Calculated properties

With r2SCAN+U, we obtain for SrMn3O4(010) (No. 9) an E_surf of 0.87 J m-2.

With r2SCAN+U, we obtain for ScTi3O6 (No. 5) a magnetic moment of 0.00 Bohr magnetons per atom.

Calculations on Ba3Mn4Hg2As4 (No. 164) with r2SCAN meta-GGA yield a maximum magnetic moment on an individual atom of 4.12 Bohr magnetons, a spontaneous magnetization of 0.00 T, an abs(P(EF)) of 0.00 % and a FM stabilisation energy against the most favourable competing order of -235 meV per magnetic atom.

With r2SCAN meta-GGA, we obtain for NaCaY2Mn2Zr2O12 (Cc) a formation energy per atom of -3.12 eV atom⁻¹.